DFT results

K8Ni2Mo3O16 (P-1); r2SCAN+U; calculated E$_{g}$ 2.01 eV
NaAgBr4 (P-1); r2SCAN+rVV10; density ρ 4.34 g cm⁻³; decomposition energy ΔE$_{d}$ (compound minus competing phases) 55 meV per atom; cohesive energy (E$_{coh}$) 2.40 eV per atom
GdPt$_{3}$B (P4mm, no. 99); DFT (r2SCAN); formation energy from the elements -0.98 eV per atom
CoRhAs (Pnma, no. 62); DFT (r2SCAN); formation energy from the elements -0.25 eV per atom
LaMn$_{2}$C$_{2}$ (I4/mmm, no. 139); DFT (r2SCAN); V/N 13.0 A^3/atom
TlPbCl$_{3}$ (thallium lead trichloride) (Cmcm, no. 63); an optimally tuned hybrid (PBE-based, with a spin-orbit correction); calculated band gap indirectness (E$_{dir}$ − E$_{g}$) from the optimally tuned hybrid 0.20 eV
MnInO$_{3}$ (indium manganite) (P6$_{3}$/mmc, no. 194); DFT-PBE; B$_{0}$ 167 GPa
Cs$_{2}$HgSnSe$_{4}$ (I$\bar{4}$2m, no. 121); r2SCAN+rVV10; density ρ 5.68 g cm⁻³; decomposition energy ΔE$_{d}$ (compound minus competing phases) -1 meV per atom; cohesive energy (E$_{coh}$) 2.97 eV per atom